First-principles data

We ran vdW-DF3-opt1 on BiSc$_{7}$Se$_{2}$Te$_{2}$ (No. 1) (far pair) (remark: doubtful: it includes the strain energy of another functional's geometry) and found that its interaction energy of the pair (negative for attraction) is -2.071 eV.

We ran r²SCAN+SOC on the (100) facet of GePdPt (No. 129) (3.8 Å film) and found that its surface energy is 1.3 J/m².

We ran HSE06@PBE on a two-dimensional structure of Ga$_{4}$SSe$_{3}$ (No. 8) (2 layers) and found that its calculated smallest direct gap is 2.512 eV.

When the (010) facet of AsBa$_{2}$HgSb (No. 11) (4.7 Å film) is calculated with MACE-MPA-0+D3(BJ) (machine-learned potential), the surface energy is 0.7 J/m².